{"compound": "amorphous InGaZnO4", "system": "O atom (of those within 4 Å) whose 1s level changes most at an O vacancy (charge 0)", "method": "r2SCAN ΔSCF", "remark": "not checked against measurements; a learned potential made the glass; some sites may ionize in a larger cell; some sites include a lasting rearrangement of the glass", "mean shift in O 1s core-electron binding energy (ΔCEBE) across 64 sites, measured from the oxygen average in the defect-free film [eV]": -0.07, "O 1s core-level shift (CLS) from the mean O 1s BE of the defect-free film, minimum across 64 sites [eV]": -1.21, "O 1s BE shift vs. the defect-free film's O mean (highest of 64 sites) [eV]": 1.06, "1σ spread of the O 1s core-level binding-energy shift over 64 sites [eV]": 0.47, "O 1s core-level binding energy shift relative to the O average in the defect-free film, averaged over the 3 sites bonded to 2 Ga and 1 Zn [eV]": 0.44, "O 1s core-level binding energy shift relative to the O average in the defect-free film, averaged over the 6 sites bonded to 1 Ga and 2 Zn [eV]": -0.36}
{"compound": "amorphous SiO2 with 4.1 Si-CH3 per nm²", "system": "O atom (bonded to O and Si of the surface) of adsorbed atomic O, coverage 0.69 per nm²", "method": "HSE06 ΔSCF on r2SCAN+rVV10 geometries", "remark": "not checked against measurements; one small patch, and a learned potential made the glass; at best metastable, as a reacted form is lower; a bond of the surface opens; less sure, as electrons probably drifted into a level that the hole pulls down", "oxygen 1s core-electron binding energy shift (ΔCEBE) from O bonded to 2 H in gaseous H2O [eV]": -1.67}